Computed values

| formula | symmetry | case | theory | remark | result |
|---|---|---|---|---|---|
| In3ScO6 | R32 | - | PBE | - | mean electron effective mass 0.26 electron masses |
| orthorhombic ZrHfSr2O6 | Amm2 | under an applied pressure of 12 GPa | LDA | - | calculated band gap 3.44 eV |
| TaTi3C4 | Pm-3m | - | SevenNet-0 (machine-learned potential) | - | volume 10.5 Å³ per atom |
| cubic Ga4ZnCdO8 | F-43m | - | PBEsol | - | static dielectric constant 11.6 |
| trigonal Mo3WN4 | P3m1 | ordered P3m1 structure with 12% unlike-atom pairs | PBEsol | - | density of states within about 0.4 eV of the Fermi level 0.384 states/eV per atom |
| rhombohedral Al2GaInO6 | R3 | - | PBEsol | - | shear modulus (Hill average) 108.9 GPa; Young's modulus (Hill average) 277.7 GPa; elastic constant C11 395.0 GPa; elastic constant C12 162.7 GPa; elastic constant C13 109.4 GPa |
| triclinic Ag4TeO5 | P-1 | - | LDA | doubtful: it includes the strain energy of another functional's geometry | formation energy -0.56 eV per atom |
| cubic TlMgLi2 | Fm-3m | - | PET-MAD-S 1.6 (machine-learned potential) | - | formation energy -0.23 eV per atom |